compound	case	theory	remark	result
CH2CHCHCH2 on Ru(10-15)	A = 1.35 nm²	r2SCAN+rVV10//rev-vdW-DF2	-	mean adsorption energy (per adsorbate, negative for favorable adsorption) at a surface density of 0.7 nm⁻² -3.57 eV; mean adsorption energy (per adsorbate, negative for favorable adsorption) at a surface density of 1.5 nm⁻² -3.38 eV; mean adsorption energy (per adsorbate, negative for favorable adsorption) at a surface density of 2.2 nm⁻² -3.06 eV; mean adsorption energy (per adsorbate, negative for favorable adsorption) at a surface density of 3.0 nm⁻² -2.81 eV; mean adsorption energy (per adsorbate, negative for favorable adsorption) at a surface density of 3.7 nm⁻² -2.50 eV; mean adsorption energy (per adsorbate, negative for favorable adsorption) at a surface density of 4.4 nm⁻² -2.06 eV
an adlayer of CH3 on Rh(211)	1.07 nm² cell	r2SCAN+rVV10//rev-vdW-DF2	the slab's lower magnetic state isn't used	mean adsorption energy (per adsorbate, negative for favorable adsorption) at a surface density of 0.9 nm⁻² -2.40 eV; mean adsorption energy (per adsorbate, negative for favorable adsorption) at a surface density of 2.8 nm⁻² -2.40 eV; mean adsorption energy (per adsorbate, negative for favorable adsorption) at a surface density of 5.6 nm⁻² -2.17 eV; mean adsorption energy (per adsorbate, negative for favorable adsorption) at a surface density of 7.5 nm⁻² -2.08 eV; mean adsorption energy (per adsorbate, negative for favorable adsorption) at a surface density of 8.4 nm⁻² -1.99 eV; mean adsorption energy (per adsorbate, negative for favorable adsorption) at a surface density of 9.4 nm⁻² -1.90 eV
AlCl on Mo(111)	A = 1.2 nm²	RPBE//rev-vdW-DF2	not checked against measurements	mean adsorption energy (per adsorbate, negative for favorable adsorption) at a surface density of 9.2 nm⁻² -2.52 eV; mean adsorption energy (per adsorbate, negative for favorable adsorption) at a surface density of 10.8 nm⁻² -2.33 eV; mean adsorption energy (per adsorbate, negative for favorable adsorption) at a surface density of 11.6 nm⁻² -2.15 eV
an adlayer of C2H4 on Ir(111)	1.03 nm² cell	r2SCAN+rVV10//rev-vdW-DF2	a forced packing, past saturation	mean adsorption energy (per adsorbate, negative for favorable adsorption) at a surface density of 7.8 nm⁻² -0.88 eV